Simulation summary

orthorhombic CuMnTeO4F2 [Pna21, no. 33] was studied in r²SCAN+U, where its maximum atomic magnetic moment μ_max equals 4.09 μ_B, its saturation magnetic polarisation Js equals 0.44 T and its energy change from FM to the most stable non-FM ordering equals -33.5 meV per magnetic atom.
rhombohedral BaLaNbVO6 [R-3, no. 148] was studied in HSE06, where its maximum atomic magnetic moment μ_max equals 2.08 μ_B, its saturation magnetic polarisation Js equals 0.00 T and its energy change from FM to the most stable non-FM ordering equals -32 meV per magnetic atom.
rhombohedral AlMo3O6 [R-3, no. 148] was studied in r2SCAN (remark: the magnetic order is undecided), where its maximum atomic magnetic moment μ_max equals 0.11 μ_B, its saturation magnetic polarisation Js equals 0.00 T and its energy change from FM to the most stable non-FM ordering equals 0.0 meV per magnetic atom.
Within r2SCAN, orthorhombic ThCo2 [Cmmm, no. 65] is found to have a maximum atomic magnetic moment μ_max of 1.58 μ_B, a saturation magnetic polarisation Js of 0.00 T, an abs((N_↑ − N_↓)/(N_↑ + N_↓)) at EF of 0.00 % and an energy change from FM to the most stable non-FM ordering of -34.1 meV per magnetic atom.
triclinic Gd2V2O7 [P-1, no. 2] was studied in r²SCAN+U (remark: the magnetic order is undecided), where its maximum atomic magnetic moment μ_max equals 6.85 μ_B, its saturation magnetic polarisation Js equals 0.73 T and its energy change from FM to the most stable non-FM ordering equals 0.0 meV per magnetic atom.
Within r²SCAN+rVV10, monoclinic ZnFeAuSe3 [Cm, no. 8] is found to have a maximum atomic magnetic moment μ_max of 3.31 μ_B, a saturation magnetic polarisation Js of 0.00 T and an energy change from FM to the most stable non-FM ordering of -323 meV per magnetic atom.
monoclinic La2FeMoO6 [P21/c, no. 14] was studied in HSE06, where its maximum atomic magnetic moment μ_max equals 3.96 μ_B and its saturation magnetic polarisation Js equals 0.18 T.
monoclinic FeSeF7 [C2/c, no. 15] was studied in r²SCAN+U+rVV10, where its maximum atomic magnetic moment μ_max equals 3.99 μ_B, its saturation magnetic polarisation Js equals 0.00 T and its energy change from FM to the most stable non-FM ordering equals -39 meV per magnetic atom.